DFT results

Compound & Space group & Case & Theory & Remark & Result \\
\hline
MoCoNiSi3 & Pm & - & SCAN & doubtful: it includes the strain energy of another functional's geometry & formation energy -0.3 eV/atom \\
Sr$_6$RhSb$_2$ & P-62m & - & PET-OMAD-S (machine-learned potential) & - & lowest optical phonon at the zone centre (negative if imaginary) 62.33 cm⁻¹ \\
LaB$_4$C$_4$ & P-6m2 & - & WC & doubtful: the cell and its end members may not have kept one structure & energy of mixing from LaC8 and LaB8 in the P6/mmm structure -328.8 meV/atom \\
UO3 & P212121 & Nb substituting for U, 1 in 8 & r2SCAN meta-GGA & - & computed gap between filled and empty levels 1.346 eV \\
MgZr(1 1 0) & P4/nmm & 10.8 Å thick & r2SCAN meta-GGA & - & mean distance to the nearest neighbour 3.058 Å; distance between the film's outermost nuclei 8.714 Å; shortest distance between two atoms 3.015 Å \\
HfZrN$_2$O & I4mm & - & HSE06 hybrid DFT & - & density 5.968 g/cm³; mean distance to the nearest neighbour 2.025 Å; mean distance from Hf to its 5 nearest neighbours 2.102 Å; mean distance from Zr to its 5 nearest neighbours 2.112 Å \\
In$_3$AlSe$_6$ & Cm & substitutional Zr on the In site ($\mathrm{Zr_{In}}$) (4-fold site), 1 of 12 replaced & DFT-LDA & - & computed gap between filled and empty levels 0.000 eV \\
PtAg$_3$ & Pm-3m & substitutional Ga on the Ag site ($\mathrm{Ga_{Ag}}$), 1 of 24 replaced & TM & doubtful: it includes the strain energy of another functional's geometry & substitution energy -1.3 eV \\
Ba$_3$SrS$_2$H$_4$ & Cm & - & DFT (PBEsol) & - & computed band gap 1.8 eV \\
SrZnCl4 & I41/a & - & HSE06 hybrid DFT & - & computed band gap 5.9 eV \\
LaRhSn$_2$(0 0 1) & Cmcm & 9.2 Å thick & OFR2 & - & density of states within about 0.2 eV of the Fermi level 0.719 states/eV per atom \\
Hf$_4$TaC$_5$ & R-3m & neutral Ta on the Hf site ($\mathrm{Ta_{Hf}}$) (site 1 of 2), 30-atom host supercell & r2SCAN meta-GGA & - & density of states within about 0.4 eV of the Fermi level 0.196 states/eV per atom \\
Sc$_3$Pd$_2$Zn & - & (110)-oriented film, thickness ≈ 9 Å & BEEF-vdW & - & density of states within about 0.2 eV of the Fermi level 0.820 states/eV per atom \\
CoGa$_2$(1 0 0) & I4/mmm & 5.9 Å thick & r²SCAN+rVV10 & - & work function 4.6 eV \\
Y$_3$Pt$_2$Ni & P4/mmm & - & HSE06 hybrid DFT & - & bulk modulus 105 GPa \\
EuCdPb & P63mc & (11-20) surface, 10.0 Å film & DFT (PBEsol) & - & spin polarisation near the Fermi level 89.67 %; largest spin moment on one atom 6.910 μB \\
CdI$_2$ & - & freestanding sheet & GAM & - & electron affinity 3.7 eV \\
Ta$_3$V$_2$Mo$_3$(0 1 0) & Immm & 4.5 Å thick & DFT (PBEsol) & - & density of states within about 0.2 eV of the Fermi level 1.280 states/eV per atom \\
EuHg3 & - & (0001) film, about 8 Å thick, with La for the outermost Eu & r2SCAN meta-GGA & - & magnetic moment 0.6 μB/atom \\
CsRbHgTe & F-43m & - & HSE06 hybrid DFT & - & lattice constant a 8.897 Å \\
Zr$_3$NiIrPdAl$_3$ & P-6 & - & DFT (PBEsol) & - & formation energy -0.8 eV/atom \\
In$_2$Ga$_2$PSb$_3$(11-20) & R-3m & 4.0 Å thick & r2SCAN meta-GGA & - & density of states within about 0.2 eV of the Fermi level 0.220 states/eV per atom \\
V$_3$CrSnTe$_8$ & R3m & neutral vacancy on the Te sublattice ($\mathrm{v_{Te}}$) (next to 1 Cr, 1 Sn and 2 V), 26-atom host supercell & r2SCAN meta-GGA & - & density of states within about 0.4 eV of the Fermi level 0.314 states/eV per atom; spin polarisation near the Fermi level 75.90 %; net spin moment of the cell 17.91 μB; largest spin moment on one atom 3.458 μB \\
GdNiO3 & Pnma & (100) surface, 8.2 Å film & HSE06 hybrid DFT & doubtful: it includes the strain energy of another functional's geometry & surface energy 1.2 J/m2 \\
CaMoO$_4$ & I4$_1$/amd & substitutional Nb on the Mo site ($\mathrm{Nb_{Mo}}$), 1 of 6 replaced & HSE06 hybrid DFT & - & substitution energy 1.2 eV \\
PtPd(11-20) & P-6m2 & 4.1 Å thick & DFT (PBEsol) & - & work function 5.1 eV \\
ZrTiN & Pmmn & P substituting for N, 1 in 8 & MS-B86bl & - & density of states within about 0.4 eV of the Fermi level 0.657 states/eV per atom \\
BeHg$_6$Te$_7$ & R3 & - & HSE06 hybrid DFT & - & computed widest gap near the Fermi level 0.495 eV; computed gap between filled and empty levels 0.495 eV \\
Zr$_3$O & P6$_3$22 & substitutional Ni on the Zr site ($\mathrm{Ni_{Zr}}$), 1 of 18 replaced & optB88-vdW & - & density of states within about 0.4 eV of the Fermi level 0.746 states/eV per atom \\
ZrTeSe$_4$ & C2/m & - & r²SCAN+D3(BJ) & - & hole mass (harmonic mean over directions) 0.178 m_e \\
Ca$_2$AgAl$_7$ & P-4m2 & substitutional Li on the Ag site ($\mathrm{Li_{Ag}}$), 1 of 4 replaced & r2SCAN meta-GGA & - & substitution energy 0.3 eV \\
chalcopyrite CuInS$_2$ & I-42d & substitutional Zr on the Cu site ($\mathrm{Zr_{Cu}}$), 1 of 8 replaced & WC & - & net spin moment of the cell 1.061 μB; largest spin moment on one atom 0.615 μB \\